First-principles data

According to DFT (r2SCAN), lanthanum europium oxide (La₂EuO₂) (space group I4/mmm, #139) has an energy above competing phases of 33 meV/atom and a states at Fermi level of 0.51 per eV per atom.

At the DFT (r2SCAN) level, a (210) slab of aluminum thorium fluoride (AlThF₇) (space group P2₁2₁2₁, #19) shows a surface energy of 0.56 J/m2.

At the DD-RSH-CAM with spin-orbit coupling level, cadmium beryllium telluride (CdBe₄Te₅) (space group Pmn2₁, #31) shows a calculated excess of the least direct gap over the band gap by DD-RSH-CAM of 0.00 eV.

At the DFT (r2SCAN) level, rhenium aluminum boride (Re₃Al₂B) (space group P4₁32, #213) shows a net moment of 0.00 μB/atom.

At the DFT (r2SCAN) level, the (010) Ag₂GeHgSeTe₃ surface (space group Cm, #8) (remark: on (010), C next to Ag, H to Te) shows an energy of CH4's fragments side by side in r2SCAN of 1.58 eV.

At the r2SCAN+rVV10 level, BCdO₃Rb (space group P2₁3, #198) shows an energy of formation of -2.06 eV/atom.

At the DFT (r2SCAN) level, V_N (q = 0) in N₁₄O₈Si₁₅ (space group Cmc2₁, #36) (at the N-rich extreme) shows a defect formation energy of 5.84 eV.

At the DFT (r2SCAN) level, Ca7TiN6 (space group Ibam) shows a bulk modulus of 91 GPa.

According to hybrid DFT (HSE06), O₇Sb₂Si₂ (space group C2/m, #12) has a calculated least direct gap of 3.46 eV.

According to r2SCAN+rVV10, Rb2ZnBe2Te4 (space group Ibam) has an energy of formation of -0.76 eV/atom.

At the hybrid DFT (HSE06) level, BaGe₃O₉Ti (space group P6̄c2, #188) shows a calculated least direct gap of 5.10 eV and a calculated band gap with spin-orbit coupling of 4.99 eV.

According to r2SCAN+D4, Cu2HfI6 (space group P21/c) has a shear modulus of 7 GPa and a Young's modulus of 17 GPa.

According to r2SCAN+rVV10, gallium telluride (Ga₂Te₃) (space group P4₂/mnm, #136) has a net moment of 0.00 μB/atom.

At the DFT (r2SCAN) level, a (001) slab of strontium copper zinc silicide (Sr₃CuZn₂Si₃) (space group Cmcm, #63) shows a surface energy of 1.10 J/m2.

At the DFT (r2SCAN) level, TaMnCo₂ intermetallic (space group Fm3̄m, #225) shows a shear modulus of 102 GPa and a Young's modulus of 263 GPa.

According to DFT (r2SCAN), cobalt germanide (Co₄Ge) (space group I4/m, #87) has a net moment of 1.34 μB/atom.

At the DFT (r2SCAN) level, Y₃Au₄Zn₂ intermetallic (space group Amm2, #38) shows a density of 10.51 g/cm³, an energy above competing phases of 9 meV/atom, a cohesive energy of 4.01 eV/atom and a states at Fermi level of 0.58 per eV per atom.

According to DFT (r2SCAN), nickel iridium oxide (NiIr₂O₆) (space group P321, #150) has a bulk modulus of 242 GPa.

According to DFT (r2SCAN), cubic antiperovskite FLi₃Se has a density of 3.17 g/cm³, an energy above competing phases of 62 meV/atom and a cohesive energy of 3.69 eV/atom.

According to hybrid DFT (HSE06), BiP9 (space group P21/m) has a volume of 26.9 Å³/atom.

At the hybrid DFT (HSE06) level, LiBeB5As (space group C2/m) shows a calculated least direct gap of 3.35 eV.

At the r2SCAN+rVV10 level, Li2TlCa4InO8 (space group Cmmm) shows a net moment of 0.00 μB/atom.

At the r2SCANh level, calcium zinc beryllium oxide (Ca₁₅Zn₄BeO₂₀) (space group P1, #1) shows a volume of 12.9 Å³/atom.

According to r2SCAN+rVV10, Al₃N₁₂Na₂RbTi₆ (space group P3̄m1, #164) has a share of the equilibrium shape on its main form of face of 66 %, an elongation of the equilibrium shape of 1 and a formation energy of a 5 nm particle of -1.353 eV per atom.

At the r2SCAN, against HSE06's band edges level, Naᵢ in wadsleyite (Mg₂O₄Si) shows a defect's donor level, below the conduction-band bottom of 1.19 eV and a defect's deepest level, from the nearer band edge of 1.19 eV.

At the DFT (PBEsol) level, lithium hafnium nitride (Li₂Hf₃N₄) (space group R3̄m, #166) shows a shear modulus of 140 GPa and a Young's modulus of 335 GPa.

According to r2SCAN+rVV10, tin telluride (Sn₅Te₆) (space group R3̄m, #166) has an elongation of the equilibrium shape of 1, a flatness of the equilibrium shape of 2.19, a share of the equilibrium shape on its main form of face of 46 %, a mean surface energy of the equilibrium shape of 0.29 J/m², a formation energy of a 5 nm particle of -0.183 eV per atom and a sphericity of the equilibrium shape of 0.81.

According to DFT (r2SCAN), Gd₅Rh₁₁ intermetallic (space group F4̄3m, #216) (remark: the magnetic order is undecided) has a largest atomic moment of 7.12 μB, a magnetisation of 1.44 T, a size of the spin polarisation at Fermi level of 13 % and a lead of parallel spins over the best other order of 4 meV per magnetic atom.

According to DFT (r2SCAN), lead aluminum oxide (PbAl₂O₄) (space group Amm2, #38) has an energy of formation of -2.66 eV/atom.

According to DFT (r2SCAN), MgCu intermetallic (space group P6₃/mmc, #194) has an energy of formation of -0.08 eV/atom.

According to r2SCAN+rVV10, MgIn₅ intermetallic (space group I4/mcm, #140) has a volume of 25.6 Å³/atom.

At the r2SCAN+rVV10 level, thallium rhenium technetium oxide (TlReTcO₈) (space group P1̄, #2) shows a net moment of 0.00 μB/atom.